When PbAl2O4 (#40) (temperature: 300) is calculated with Boltzmann equation in r2SCAN, the average κ_L at 300 K (BTE, r2SCAN) is 2.36 W/m-K. We ran r2SCAN+rVV10 on Cs2HfI6 (Fm-3m) and found that its larger of the average electron and hole effective masses is 1.22 m0 and its mean effective mass ratio max(m_e*, m_h*)/min(m_e*, m_h*) is 1.10.